Computed values

Task: estimate the harmonic transition-state theory on r2SCAN+rVV10//rev-vdW-DF2 result for decomposition of Al(C2H5)2Br* to Al(C2H5)Br* + C2H5* on D0₂₃-structured (I4/mmm) ZrAl3(110) with Al termination (remark: the same calculation in rev-vdW-DF2 missed its lab check on barriers; no saddle, as the path falls straight to the products).
Answer: log10 of the forward rate constant in s⁻¹ at 200 °C 11.7, log10 of the forward rate constant in s⁻¹ at 300 °C 11.8, log10 of the forward rate constant in s⁻¹ at 400 °C 11.9, log10 of the reverse reaction rate per site in s⁻¹ at unit coverages and 300 °C 10.8 and reactive sticking coefficient at 300 °C (log10) 0.0

Task: estimate the harmonic transition-state theory on optB88-vdW//rev-vdW-DF2 result for the dissociation of adsorbed MoI4 into adsorbed MoI3 and I on B-precovered Mo(110) (23.2 B atoms per nm²) (surface cell area 1.12 nm²) (remark: the same calculation in rev-vdW-DF2 missed its lab check on clean surfaces' barriers; the saddle is mainly another motion than the bond's breaking; may be too fast, as any rise to the separated fragments isn't counted).
Answer: log10 of the forward rate constant in s⁻¹ at 200 °C 11.2, log10 of the forward rate constant in s⁻¹ at 300 °C 11.4, log10 of the forward rate constant in s⁻¹ at 400 °C 11.5 and reactive sticking coefficient at 300 °C (log10) 0.0

Q: What does harmonic transition-state theory on rev-vdW-DF2 give for the reaction Ir(MeCp)* → Ir* + (MeCp)* on Ir(100) (remark: this method missed its lab check on barriers)?
A: The log10 of the forward rate constant in s⁻¹ at 200 °C is -2.7, the log10 of the forward rate constant in s⁻¹ at 300 °C is -0.2, the log10 of the forward rate constant in s⁻¹ at 400 °C is 1.6 and the log10 of the reverse reaction rate per site in s⁻¹ at unit coverages and 300 °C is -0.3.

Task: estimate the harmonic transition-state theory on rev-vdW-DF2 result for the reaction Rh(C2H4)2(acac)* → Rh(C2H4)2* + acac* on Rh(211) precovered with 5.6 Al per nm² (1.78 nm² cell, acac: acetylacetonate) (remark: this method missed its lab check on clean surfaces' barriers; it may split as it lands; may be too fast, as any rise to the separated fragments isn't counted).
Answer: log10 of the forward rate constant in s⁻¹ at 200 °C 11.7, log10 of the forward rate constant in s⁻¹ at 300 °C 11.8 and log10 of the forward rate constant in s⁻¹ at 400 °C 11.8

Task: estimate the harmonic transition-state theory on RPBE//rev-vdW-DF2 result for the reaction cyclo[CH(SiI2)CHCHCHCH]* → cyclo[CH(SiI)CHCHCHCH]* + I* on Si-terminated hexagonal MoSi2(10-11) (remark: the surface itself rearranges; the saddle has no imaginary mode on a rigid slab; the barrier may be too low, as DFT didn't follow the whole path).
Answer: log10 of the forward rate constant in s⁻¹ at 200 °C 11.3, log10 of the forward rate constant in s⁻¹ at 300 °C 11.5, log10 of the forward rate constant in s⁻¹ at 400 °C 11.7 and log10 of the reverse reaction rate per site in s⁻¹ at unit coverages and 300 °C 1.2

Task: estimate the harmonic transition-state theory on RPBE//rev-vdW-DF2 result for the reaction Co(tmeda)Cl2* → Co(CH3N(CH2)CH2CH2N(CH3)CH3)Cl2* + H* on Si-terminated CoSi2(111) precovered with 6.1 I per nm² (1.49 nm² cell, tmeda: tetramethylethylenediamine) (remark: an adsorbed state may be short-lived; the layer rearranges into a higher form than its reference, and a lower one may exist; the search may have missed a lower arrangement of the layer; the barrier may be too low, as DFT didn't follow the whole path; may be too fast, as any rise to the separated fragments isn't counted; the reactant is unbound in this method, so this means little).
Answer: log10 of the forward rate constant in s⁻¹ at 200 °C -12.4, log10 of the forward rate constant in s⁻¹ at 300 °C -7.9 and log10 of the forward rate constant in s⁻¹ at 400 °C -4.8

Task: estimate the harmonic transition-state theory on optB88-vdW//rev-vdW-DF2 result for the reaction Ru(C2H5)Cp(CO)2* → RuCp(CO)2* + C2H5* on Ru(0001) precovered with 7.5 NH per nm² (surface cell area 1.59 nm²) (remark: the same calculation in rev-vdW-DF2 missed its lab check on clean surfaces' barriers; the layer has a lower arrangement that the search missed; may be too fast, as any rise to the separated fragments isn't counted).
Answer: log10 of the forward rate constant in s⁻¹ at 200 °C 1.6, log10 of the forward rate constant in s⁻¹ at 300 °C 3.6 and log10 of the forward rate constant in s⁻¹ at 400 °C 5.0

Q: What does harmonic transition-state theory on r2SCAN+rVV10//rev-vdW-DF2 give for the elementary step SiH3CH3* → CH3* + SiH3* over Co/Si-terminated CoSi(100) at an iPr-dad precoverage of 0.6 per nm² (1.56 nm² cell, iPr-dad: 1,4-diisopropyl-1,4-diazabutadiene) (remark: the same calculation in rev-vdW-DF2 missed its lab check on clean surfaces' barriers; the energy of spin polarization is rev-vdW-DF2's; an adsorbed state may be short-lived; it may split as it lands; the barrier may be too high, as the path starts above the reactants' lowest state; the slab's lower magnetic state isn't used)?
A: The log10 of the forward rate constant in s⁻¹ at 200 °C is -2.7, the log10 of the forward rate constant in s⁻¹ at 300 °C is -0.2 and the log10 of the forward rate constant in s⁻¹ at 400 °C is 1.7.

Q: What does harmonic transition-state theory on RPBE//rev-vdW-DF2 give for the Langmuir–Hinshelwood step cyclo[CH(O)CH2CH2CHCHCH2CH2CH](a) + O(a) → cyclo[C(O)CH2CH2CHCHCH2CH2CH](a) + OH(a) over Pt(111)?
A: The log10 of the forward rate constant in s⁻¹ at 200 °C, per site at unit coverages is -1.2, the log10 of the forward rate constant in s⁻¹ at 300 °C, per site at unit coverages is 1.3, the log10 of the forward rate constant in s⁻¹ at 400 °C, per site at unit coverages is 3.1 and the log10 of the reverse reaction rate per site in s⁻¹ at unit coverages and 300 °C is -8.3.

Q: What does harmonic transition-state theory on r2SCAN+rVV10//rev-vdW-DF2 give for the reaction C2H4* → 2 CH2* on Al/Ru-terminated RuAl(110) (remark: the same calculation in rev-vdW-DF2 missed its lab check on barriers; the slab's lower magnetic state isn't used)?
A: The log10 of the forward rate constant in s⁻¹ at 200 °C is 2.5, the log10 of the forward rate constant in s⁻¹ at 300 °C is 4.4, the log10 of the forward rate constant in s⁻¹ at 400 °C is 5.7, the log10 of the reverse reaction rate per site in s⁻¹ at unit coverages and 300 °C is 4.4 and the reactive sticking coefficient at 300 °C (log10) is 0.0.

Task: estimate the harmonic transition-state theory on r2SCAN+rVV10//rev-vdW-DF2 result for the elementary step PH3* → PH2* + H* on the Al/Cu-terminated θ-CuAl2(101) surface (remark: the same calculation in rev-vdW-DF2 missed its lab check on barriers).
Answer: log10 of the forward rate constant in s⁻¹ at 200 °C 7.3, log10 of the forward rate constant in s⁻¹ at 300 °C 8.3, log10 of the forward rate constant in s⁻¹ at 400 °C 9.0, log10 of the reverse reaction rate per site in s⁻¹ at unit coverages and 300 °C 2.9 and reactive sticking coefficient at 300 °C (log10) -1.0

Task: estimate the harmonic transition-state theory on RPBE//rev-vdW-DF2 result for the ligand-loss step in which adsorbed Al(N(CH3)2)(EtCp) sheds its EtCp ring, which stays adsorbed, leaving Al(N(CH3)2)*, on the IrAl(110) surface terminated by both Al and Ir (remark: an adsorbate's ring lies on the surface, and has nearly left its metal).
Answer: log10 of the forward rate constant in s⁻¹ at 200 °C 9.3, log10 of the forward rate constant in s⁻¹ at 300 °C 10.0 and log10 of the forward rate constant in s⁻¹ at 400 °C 10.5

Task: estimate the harmonic transition-state theory on RPBE//rev-vdW-DF2 result for the reaction Ti(N(CH3)2)* + H* → Ti* + HN(CH3)2* on Si/Ti-terminated Ti5Si3(0001) (remark: the program warned about an electronic state; the saddle is only one stage's, and another may be higher; DFT didn't follow the whole path).
Answer: log10 of the forward rate constant in s⁻¹ at 200 °C, per site at unit coverages -6.7, log10 of the forward rate constant in s⁻¹ at 300 °C, per site at unit coverages -3.1, log10 of the forward rate constant in s⁻¹ at 400 °C, per site at unit coverages -0.6 and log10 of the reverse reaction rate per site in s⁻¹ at unit coverages and 300 °C 8.3

Task: estimate the harmonic transition-state theory on RPBE//rev-vdW-DF2 result for the reaction Pt(MeCp)(CH2)(CH3)2* → Pt(MeCp)(CH3)2* + CH2* on Si-terminated PtSi(011) (axes b < a < c).
Answer: log10 of the forward rate constant in s⁻¹ at 200 °C 6.4, log10 of the forward rate constant in s⁻¹ at 300 °C 7.6, log10 of the forward rate constant in s⁻¹ at 400 °C 8.4 and log10 of the reverse reaction rate per site in s⁻¹ at unit coverages and 300 °C 5.2

Task: estimate the harmonic transition-state theory on optB88-vdW//rev-vdW-DF2 result for the reaction Ni(tmeda)Cl2* + H* → Ni(tmeda)Cl* + HCl* on Ni/Si-terminated NiSi(111) precovered with 2.6 H per nm² (1.54 nm² cell, tmeda: tetramethylethylenediamine) (remark: the same calculation in rev-vdW-DF2 missed its lab check on clean surfaces' barriers; an adsorbed state may be short-lived; the layer rearranges into a higher form than its reference, and a lower one may exist; may be too fast, as any rise to the separated fragments isn't counted).
Answer: log10 of the forward rate constant in s⁻¹ at 200 °C, per site at unit coverages 0.4, log10 of the forward rate constant in s⁻¹ at 300 °C, per site at unit coverages 2.6 and log10 of the forward rate constant in s⁻¹ at 400 °C, per site at unit coverages 4.2

Task: estimate the harmonic transition-state theory on RPBE//rev-vdW-DF2 result for SiBr3Cl(ads) → SiBr2Cl(ads) + Br(ads) on HfSi(210) (Si termination, b < c < a setting) (remark: the reactant is unbound in this method, so this means little).
Answer: log10 of the forward rate constant in s⁻¹ at 200 °C 10.3, log10 of the forward rate constant in s⁻¹ at 300 °C 10.7 and log10 of the forward rate constant in s⁻¹ at 400 °C 11.0

Q: What does harmonic transition-state theory on rev-vdW-DF2 give for Si3H8* → SiH3SiHSiH3* + H* on Ru/Si-terminated CsCl-type RuSi(110) with 7.2 Cl/nm² preadsorbed (surface cell area 0.97 nm²) (remark: this method missed its lab check on clean surfaces' barriers; the surface itself rearranges; the layer rearranges into a higher form than its reference, and a lower one may exist; it may split as it lands; the barrier may be too high, as the path starts above the reactants' lowest state)?
A: The log10 of the forward rate constant in s⁻¹ at 200 °C is 2.8, the log10 of the forward rate constant in s⁻¹ at 300 °C is 4.6 and the log10 of the forward rate constant in s⁻¹ at 400 °C is 5.9.

Task: estimate the harmonic transition-state theory on rev-vdW-DF2 result for the reaction NH3* + Br* → NH2* + HBr* on Si-terminated Mo5Si3(110) (remark: this method missed its lab check on barriers).
Answer: log10 of the forward rate constant in s⁻¹ at 200 °C, per site at unit coverages -3.2, log10 of the forward rate constant in s⁻¹ at 300 °C, per site at unit coverages -0.5, log10 of the forward rate constant in s⁻¹ at 400 °C, per site at unit coverages 1.4 and log10 of the reverse reaction rate per site in s⁻¹ at unit coverages and 300 °C 8.3

Q: What does harmonic transition-state theory on optB88-vdW//rev-vdW-DF2 give for the reaction RhCl(CO)2* → RhCl(CO)* + CO* on Si-terminated MnP-type RhSi(011) (axes b < a < c) precovered with 7.6 CH3 per nm² (1.58 nm² cell) (remark: the same calculation in rev-vdW-DF2 missed its lab check on clean surfaces' barriers; the surface itself rearranges; the layer rearranges into a higher form than its reference, and a lower one may exist; the search may have missed a lower arrangement of the layer; the barrier may be far too high, as the top wasn't joined to the reactant; no saddle, as the path falls straight to the products; may be too fast, as any rise to the separated fragments isn't counted)?
A: The log10 of the forward rate constant in s⁻¹ at 200 °C is 9.0, the log10 of the forward rate constant in s⁻¹ at 300 °C is 9.8 and the log10 of the forward rate constant in s⁻¹ at 400 °C is 10.3.

Task: estimate the harmonic transition-state theory on rev-vdW-DF2 result for the reaction Ta((CH3)3CN)(N(CH3)2)3(NH)* → Ta((CH3)3CN)(N(CH3)2)2(NH)* + N(CH3)2* on N-terminated ε-TaN(10-11) (remark: this method missed its lab check on barriers).
Answer: log10 of the forward rate constant in s⁻¹ at 200 °C 4.9, log10 of the forward rate constant in s⁻¹ at 300 °C 6.3, log10 of the forward rate constant in s⁻¹ at 400 °C 7.2 and log10 of the reverse reaction rate per site in s⁻¹ at unit coverages and 300 °C -7.8

Q: What does harmonic transition-state theory on rev-vdW-DF2 give for the reaction NiCp2* + H* → Ni(Cp)* + CpH* on Ni(111) (remark: this method missed its lab check on barriers; the path may rise further; only an estimate, as no saddle converged)?
A: The log10 of the forward rate constant in s⁻¹ at 200 °C, per site at unit coverages is 5.4, the log10 of the forward rate constant in s⁻¹ at 300 °C, per site at unit coverages is 6.5, the log10 of the forward rate constant in s⁻¹ at 400 °C, per site at unit coverages is 7.3 and the log10 of the reverse reaction rate per site in s⁻¹ at unit coverages and 300 °C is -2.1.

Task: estimate the harmonic transition-state theory on optB88-vdW//rev-vdW-DF2 result for AlHF(ads) → AlF(ads) + H(ads) on Al-terminated NiAl(100) (remark: the same calculation in rev-vdW-DF2 missed its lab check on barriers).
Answer: log10 of the forward rate constant in s⁻¹ at 200 °C 9.5, log10 of the forward rate constant in s⁻¹ at 300 °C 10.2, log10 of the forward rate constant in s⁻¹ at 400 °C 10.6 and log10 of the reverse reaction rate per site in s⁻¹ at unit coverages and 300 °C 7.2

Task: estimate the harmonic transition-state theory on rev-vdW-DF2 result for the decomposition of Ti(CH3)Cl3* into TiCl3* + CH3* on the Si-terminated (021) facet of TiSi2 in the C49 structure (cell axes a < c < b) (remark: this method missed its lab check on barriers; an adsorbed state has a lower form, perhaps behind a barrier; DFT didn't follow the whole path).
Answer: log10 of the forward rate constant in s⁻¹ at 200 °C 7.3, log10 of the forward rate constant in s⁻¹ at 300 °C 8.1 and log10 of the forward rate constant in s⁻¹ at 400 °C 8.6

Q: What does harmonic transition-state theory on optB88-vdW//rev-vdW-DF2 give for the reaction iPr-amd* → CH3CH(CH3)NC(CH2)NCH(CH3)CH3* + H* on Al/Cu-terminated η2-CuAl(001) (axes b < c < a) (iPr-amd: N,N'-diisopropylacetamidinate) (remark: the same calculation in rev-vdW-DF2 missed its lab check on barriers)?
A: The log10 of the forward rate constant in s⁻¹ at 200 °C is 0.0, the log10 of the forward rate constant in s⁻¹ at 300 °C is 2.2, the log10 of the forward rate constant in s⁻¹ at 400 °C is 3.8 and the log10 of the reverse reaction rate per site in s⁻¹ at unit coverages and 300 °C is 4.7.

Q: What does harmonic transition-state theory on optB88-vdW//rev-vdW-DF2 give for Al(CH3)2Cl* dissociation to Al(CH3)2* and Cl* on the Al/Co-terminated CoAl(110) surface at a preadsorbed CO coverage of 6.6 nm⁻² (surface cell area 0.91 nm²) (remark: the same calculation in rev-vdW-DF2 missed its lab check on clean surfaces' barriers; may be too fast, as any rise to the separated fragments isn't counted)?
A: The log10 of the forward rate constant in s⁻¹ at 200 °C is 5.4, the log10 of the forward rate constant in s⁻¹ at 300 °C is 6.7 and the log10 of the forward rate constant in s⁻¹ at 400 °C is 7.6.

Q: What does harmonic transition-state theory on RPBE//rev-vdW-DF2 give for the decomposition of Al(CH3)3* to Al(CH3)2* + CH3* on Al-terminated Al3Ta(110) with an overlayer of 17.2 Al atoms nm⁻² (surface cell area 1.4 nm²) (remark: the surface itself rearranges)?
A: The log10 of the forward rate constant in s⁻¹ at 200 °C is 9.7, the log10 of the forward rate constant in s⁻¹ at 300 °C is 10.2, the log10 of the forward rate constant in s⁻¹ at 400 °C is 10.5, the log10 of the reverse reaction rate per site in s⁻¹ at unit coverages and 300 °C is 10.5 and the reactive sticking coefficient at 300 °C (log10) is -7.2.